Calculated properties

Q: What does optB88-vdW//rev-vdW-DF2 give for the step from cyclo[CCHCH(O)CHCHCH]* and O* (initial state) to cyclo[CCCH(O)CHCHCH]* and OH* (final state) on the Ru(10-15) facet (remark: the same calculation in rev-vdW-DF2 missed its lab check)?
A: The Ea relative to separately adsorbed reactants is 1.39 eV.

Task: estimate the rev-vdW-DF2 result for the reaction Mo((CH3)3CN)2(N(CH3)2)2* + O* → Mo((CH3)3CN)2(CH3NCH2)(N(CH3)2)* + OH* on Mo(110) precovered with 4.6 O per nm² (1.75 nm² cell) (remark: this method missed its lab check on clean surfaces' barriers).
Answer: Ea relative to separately adsorbed reactants 1.59 eV

Task: estimate the rev-vdW-DF2 result for the formation of Rh(CH3C(O)CHC(CH2)O)(acac)* and OH* from Rh(acac)2* and O* on Rh(111) (acac: acetylacetonate) (remark: this method missed its lab check).
Answer: Ea relative to separately adsorbed reactants 1.00 eV